HSE run on an O vacancy with added 2 F near the interface of amorphous Al2O3 on amorphous InGaZnO4, 1.4 Å into the amorphous Al2O3 from interface 2 (remark: one site in one model; a nearby site is lower; a lower state of another sort isn't counted; a lower structure may be missing; not checked against measurements) finished: energy gained by binding 2 separate interstitial F atoms from 4.2 Å into a-Al2O3 (positive if bound), E_F at the top of the a-InGaZnO4 valence band = 2.21 eV, binding energy relative to 2 separated F interstitials 4.2 Å deep in amorphous Al2O3 (positive for binding), with the Fermi level at the a-InGaZnO4 midgap = 2.21 eV, E_b (positive = bound) vs. 2 isolated interstitial F atoms 4.2 Å into a-Al2O3, E_F at the CBM of a-InGaZnO4 = 2.21 eV
scalar-relativistic Hartree-Fock run on free pair of neutral nitrogen and copper atoms, lowest electronic state found, relative to the separate atoms (remark: not checked against measurements) finished: pair interaction energy at an interatomic distance of 0.9 Å = 43.06 eV, pair interaction energy at an interatomic distance of 1 Å = 27.06 eV, pair interaction energy at an interatomic distance of 1.1 Å = 17.25 eV, pair interaction energy at an interatomic distance of 1.2 Å = 10.95 eV, pair interaction energy at an interatomic distance of 1.3 Å = 6.788 eV, pair interaction energy at an interatomic distance of 1.4 Å = 4.149 eV